Simulation summary

Q: What does DFT (r2SCAN) give for Sc6NiRh5 (Immm)?
A: The interband imaginary permittivity ε″ at 3 eV is 6.7 and the interband imaginary permittivity ε″ at 5 eV is 13.

Q: What does DFT (r2SCAN) give for tetragonal La2Ag4GaAl3 (P-4m2, No. 115)?
A: The interband imaginary permittivity ε″ at 0.5 eV is 68, the interband imaginary permittivity ε″ at 0.75 eV is 40, the interband imaginary permittivity ε″ at 1 eV is 24, the interband imaginary permittivity ε″ at 1.25 eV is 21, the interband imaginary permittivity ε″ at 1.5 eV is 18 and the interband imaginary permittivity ε″ at 2 eV is 14.